First-principles data

amorphous InGaZnO4 of low density (5.53 g/cm³), O atom (neighbours Ga at 1.82 Å (which has 4 O), Zn at 1.99 Å (4 O), In at 2.09 Å (5 O)), defect-free, quenched sample 3, 1 eV broadening, energy scale calibrated to ZnO's measured peak
functional: r2SCAN with half a core hole
remark: not checked against measurements; a learned potential made the glass
maximum cross-section σ_max of the 1st of 3 O K-edge absorption peaks: 1.17 Mb
O K-edge XAS peak cross-section (peak 2 of 3): 0.88 Mb
O K-edge NEXAFS cross section at the 3rd of 3 maxima: 0.55 Mb